{"formula": "MgAgSb", "sg": "F-43m", "xc": "r²SCAN+rVV10", "density [g/cc]": 6.19, "E_hull (compound itself excluded from the hull) [meV/atom]": 20, "E_coh per atom [eV per atom]": 2.85, "density of states at the Fermi level [per eV per atom]": 0.12}
{"formula": "double perovskite tricalcium tungstate", "xc": "r²SCAN+rVV10", "density [g/cc]": 5.23, "E_hull (compound itself excluded from the hull) [meV/atom]": -50, "E_coh per atom [eV per atom]": 6.32}